DFT results

(111)-oriented silicon with hydrogen surface termination outside the reaction site, band of the Si-Si stretch of SiH bonded to two Cl and Si (mixed with the motion of the slab's own bonds; symmetric Si-Cl stretch of Cl bonded to Si; one mode per cell) at the reacting site after the step SiH2Cl2(g) → SiHCl2* + H* (at two neighbouring top atoms (bare Si and bare Si)), 1.2 nm² surface cell by rev-vdW-DF2 (remark: the product may have lower forms) => average interatomic distance in the bonds that stretch 2.350 Å
α-cristobalite SiO$_2$(101) with a single-silanol density of 4.9 nm⁻², band of the O-H stretch of weakly hydrogen-bonded OH bonded to Si (the lower in wavenumber of 2 such; one mode per cell) at the reacting site before the step O-HfCl3* + N2H4 → O-HfCl2(NHNH2)* + HCl (earlier: HfCl4 binds at O-H and loses Cl as HCl), 1.6 nm² surface cell by rev-vdW-DF2 => average interatomic distance in the bonds that stretch 0.981 Å